Task: estimate the HISS result for Al$_{6}$CoGe$_{2}$(10-10) (space group No. 189) (t$_{film}$ = 17.2 Å).
Answer: workfunction 3.95 eV

Q: What does DFT-PBEsol give for a (10-10) film of SrLa2Cu6 (about 13 Å thick ({11-20} on the underlying hexagonal axes), with Li for the outermost Cu)?
A: The workfunction is 3.36 eV.

Q: What does HSEsol give for the (010) surface of Ca6IrAg5 (space group Cmmm) (7.6 Å film) (remark: doubtful)?
A: The workfunction is 3.16 eV.

Q: What does DFT-r2SCAN give for OTi$_{6}$(010) (space group No. 65) (t$_{film}$ = 12.2 Å)?
A: The workfunction is 3.45 eV.

Q: What does PBEsol+D3 give for Cd$_{5}$O$_{6}$Zn(010) (space group No. 12) (t$_{film}$ = 4.9 Å) (remark: doubtful)?
A: The workfunction is 4.56 eV.

Q: What does DFT (LDA) give for Rh$_{2}$Ti(001) (space group No. 62) (t$_{film}$ = 15.6 Å)?
A: The workfunction is 4.37 eV.

Task: estimate the DFT-r2SCAN result for bct Sn(101) (space group No. 139) (t$_{film}$ = 10.3 Å).
Answer: workfunction 4.25 eV
As measured, Sn (hexagonal) has a work function of 4.38 eV (photoelectric effect).

Q: What does DFT-HSE06 give for a (100)-oriented slab of C$_{5}$Ta$_{3}$V$_{2}$ (~9 Å slab cut parallel to {211} of the cubic parent structure, with Nb occupying the outermost Ta sites)?
A: The workfunction is 3.99 eV.

Q: What does rVV10 give for a 2D sheet of Hf$_{2}$Se$_{4}$Te$_{6}$Zr$_{3}$ (space group No. 8) (2-layer)?
A: The workfunction is 5.02 eV.

Q: What does r²SCAN+D3(BJ)-ATM give for NSc$_{6}$Sn$_{2}$(111) (space group No. 225) (t$_{film}$ = 20.5 Å)?
A: The workfunction is 3.83 eV.

Q: What does r²SCAN+rVV10 give for BaLaSi$_{2}$(100) (space group No. 63) (t$_{film}$ = 4.6 Å)?
A: The workfunction is 2.90 eV.

Task: estimate the r²SCAN+SOC result for the (10-10) surface of SrAgCu2Sb2 (space group P-3m1) (7.6 Å film).
Answer: workfunction 4.68 eV

Task: estimate the DFT-HSE06 result for the (010) surface of Ir7Rh3 (space group C2/m) (5.7 Å film).
Answer: workfunction 5.28 eV

Task: estimate the DFT-HSE06 result for N$_{6}$TiY$_{5}$(010) (space group No. 12) (t$_{film}$ = 10.1 Å).
Answer: workfunction 2.86 eV

Task: estimate the DFT-PBEsol result for Ga$_{2}$Ge$_{4}$Ir$_{4}$Sr(001) (space group No. 121) (t$_{film}$ = 13.4 Å).
Answer: workfunction 4.79 eV

Q: What does DFT-HSE06 give for CuMgPd$_{2}$(110) (space group No. 225) (t$_{film}$ = 4.3 Å)?
A: The workfunction is 4.21 eV.

Q: What does vdW-DF-cx give for NiPtZn$_{3}$(001) (space group No. 15) (t$_{film}$ = 8.6 Å)?
A: The workfunction is 4.38 eV.

Task: estimate the DFT-r2SCAN result for Al$_{3}$Zn(110) (space group No. 123) (t$_{film}$ = 8.0 Å).
Answer: workfunction 4.52 eV

Task: estimate the HSE12s result for ordered ZrIn$_{0.5}$Al$_{0.5}$(100) (space group No. 119) (t$_{film}$ = 10.4 Å).
Answer: workfunction 3.81 eV

Q: What does EV93 give for a (110)-oriented slab of Co$_{2}$Fe$_{3}$Mn$_{2}$ (thickness ≈ 11 Å, indices referred to the ordered cell, Pd substituted for the outermost Co)?
A: The workfunction is 3.90 eV.

Task: estimate the DFT (LDA) result for GePtTe(100) (space group No. 29) (t$_{film}$ = 12.5 Å).
Answer: workfunction 4.96 eV

Task: estimate the DFT-PBEsol result for the (100) surface of FeSeO4 (space group Pmn21) (11.9 Å film) (remark: not the ground state).
Answer: workfunction 5.64 eV

Q: What does DFT-r2SCAN give for BiCoCuIn(110) (space group No. 26) (t$_{film}$ = 9.7 Å)?
A: The workfunction is 4.17 eV.

Q: What does HISS give for Nb$_{2}$Ta$_{2}$Ti(110) (space group No. 12) (t$_{film}$ = 13.0 Å)?
A: The workfunction is 3.96 eV.

Q: What does DFT-PBEsol give for CoIr$_{2}$Zn(100) (space group No. 119) (t$_{film}$ = 3.7 Å)?
A: The workfunction is 4.32 eV.

Task: estimate the DFT-r2SCAN result for ordered Ba$_{2}$Si$_{0.5}$Ge$_{0.5}$(11-20) (space group No. 166) (t$_{film}$ = 8.3 Å).
Answer: workfunction 2.44 eV

Q: What does AM05 give for a (001)-oriented slab of Bi$_{2}$Pd$_{5}$Sr (thickness ≈ 12 Å, indices referred to the ordered cell, Pb substituted for the outermost Bi)?
A: The workfunction is 3.76 eV.

Q: What does DFT-PBEsol give for a (110) film of PtAg (about 8 Å thick ({100} on the underlying cubic axes), with Cd for the outermost Ag) (remark: doubtful)?
A: The workfunction is 4.78 eV.

Q: What does DFT-PBEsol give for a (001)-oriented slab of AgAuIn (thickness ~9 Å, Cu replacing the outermost Au atoms) (remark: doubtful)?
A: The workfunction is 4.36 eV.

Q: What does SG4 give for the (110) surface of ScNi5Al4 (space group P4/mmm) (8.2 Å film)?
A: The workfunction is 4.27 eV.

Task: estimate the DFT-HSE06 result for BPt(10-10) (space group No. 164) (t$_{film}$ = 8.0 Å) (remark: doubtful).
Answer: workfunction 5.45 eV

Q: What does r²SCAN+D3(BJ) give for a sheet of Hf2VTe6 (space group C2/m) (1 layer)?
A: The workfunction is 5.31 eV.